With r²SCAN, we obtain for the (10-11) surface of CoGa2Al6 [P-62m] (no spin) a surface energy of 1.08 J/m2.
With r²SCAN, we obtain for the (001) surface of MgZnSnO4 [P4322] a surface energy of 1.29 J/m2.
With r²SCAN, we obtain for Y₅S₇ [#12] a bulk modulus of 82 GPa.
Calculations on the Ba₈Pt₈WTe₇O₄₈(101̄1) surface [#149] with r²SCAN (remark: may be polar) yield a surface energy of 1.02 J/m2.
Calculations on the Pd₃P(111) surface [#62] with r²SCAN yield a work function of 4.75 eV.
Calculations on a neutral Se-site vacancy (V_Se) in TlGd₂CuSe₄ [#63] with r2SCAN+rVV10 yield a change of the net moment by a vacancy of 0.00 μB.
With r²SCAN, we obtain for Y3Si4 [Immm] a bulk modulus of 96 GPa.
With HSE06, we obtain for RbAgZrS₃ [#11] a computed least direct gap of 1.78 eV and a computed band gap with spin-orbit coupling of 1.68 eV.
Calculations on MgSn₂O₃ [#148] with DD-RSH-CAM with spin-orbit coupling yield a computed band gap of 2.40 eV.
Calculations on Sc₈OsPt₂ [#12] with r²SCAN yield a formation energy of -0.71 eV/atom.
With r²SCAN, we obtain for the TaZn₃(221) surface [#221] a surface energy of 2.30 J/m2.
With HSE06, we obtain for defect chalcopyrite zinc aluminum telluride a computed band gap of 2.46 eV.
Calculations on Ge₅TeSe₄ [#12] with r2SCAN+rVV10 yield a bulk modulus of 59 GPa.
Calculations on the Mn₁₀Si₃Sb₃(101̄2) surface [#189] with r²SCAN yield a surface energy of 0.65 J/m2.
With r2SCAN+rVV10, we obtain for BaPt₂In₂ [#139] a share of the equilibrium shape on {001} of 0.1 %.
Calculations on NbXe₈I₇F₅₆ [#79] with r2SCAN+rVV10 yield a net magnetic moment of 0.00 μB/atom.
Calculations on Ruddlesden-Popper SrLa₂Al₂O₇ with HSE06 with spin-orbit coupling where it matters, at 300 K yield a density-of-states mass of the electrons in HSE06 of 0.76 mₑ.
With r²SCAN, we obtain for a neutral Se-site vacancy (V_Se) in KPrSiSe₄ [#4] (Se-rich growth conditions) a formation energy of 2.45 eV.
Calculations on Hf₆C [#162] with PBEsol yield a formation energy of -0.25 eV/atom.
With HSE06, we obtain for Cs₃Hg₂MnCl₉ [#164] a computed band gap of 1.08 eV.
Calculations on AgZnGaSe₃ [#8] with DD-RSH-CAM with spin-orbit coupling yield a computed excess of the least direct gap over the band gap by DD-RSH-CAM of 0.03 eV.
With r²SCAN, we obtain for La₂Pd₁₂Si₇ [#174] (ISPIN = 1) a density of 8.61 g/cm³, a cohesive energy of 5.08 eV/atom and a states at Fermi level of 0.29 per eV per atom.
With derived from HSE06, and from the study of doping limits (r2SCAN+rVV10, against HSE06's band edges), we obtain for Cd₄SeS₃ [#31] a span between the two doping limits of 2.92 eV.
Calculations on Mg2Al2Se4S [P-3m1] with r2SCAN+rVV10 yield a formation energy of -1.24 eV/atom.
With r²SCAN, we obtain for the (111) surface of MgAl10O16 [Cm] a surface energy of 1.51 J/m2.
With r2SCAN+rVV10, we obtain for Tl₂HfO₃ [#11] a shear modulus of 16 GPa and a Young's modulus of 43 GPa.
Calculations on the Cu₂IrO₅(201̄) surface [#15] with r²SCAN yield a surface energy of 0.93 J/m2.
With r²SCAN, we obtain for Mg2CdZn2S5 [Cm] a net magnetic moment of 0.00 μB/atom.
Calculations on the (001) surface of Sr3GaGe3 [Imm2] with r²SCAN (remark: on the first side of (001), O next to Sr, H to Ge and Sr) yield a barrier to splitting adsorbed H2O in r2SCAN of 0.15 eV, a transition-state energy for splitting H2O in r2SCAN of -0.653 eV and an energy of H2O's fragments side by side in r2SCAN of -1.54 eV.
With r²SCAN, we obtain for ThCo₂Ge₂ [#139] a formation energy of -0.57 eV/atom.
With r2SCAN+rVV10, we obtain for RbK₂OCl [#127] a density of 2.64 g/cm³, an energy above competing phases of 41 meV/atom and a cohesive energy of 2.97 eV/atom.
With HSE06, we obtain for BiTe₂ [#12] a computed least direct gap of 0.64 eV.